DFT results

Task: estimate the PBEsol result for Mn3CoB4 (Pm).
Answer: mean distance from Co to its 7 nearest neighbours 2.120 Å and mean distance from Mn to its 7 nearest neighbours 2.143 Å

Q: What does PBE give for B3CoNi2 (C2/m)?
A: The mean distance from Co to its 7 nearest neighbours is 2.133 Å.